Calculated properties

Al1 Ba1 In1 O4 (P6$_3$); r2SCAN+D3(BJ) (remark: doubtful: it includes the strain energy of another functional's geometry); alloy formation enthalpy from the P6322 parent compounds BaAl$_2$O$_4$ and BaIn$_2$O$_4$: -1.802 meV/atom
Ba2AlIn3O8 (P3); MACE-MPA-0 (machine-learned potential) (remark: doubtful: the cell and its end members may not have kept one structure); alloy formation enthalpy from the P6322 parent compounds BaAl$_2$O$_4$ and BaIn$_2$O$_4$: 7.917 meV/atom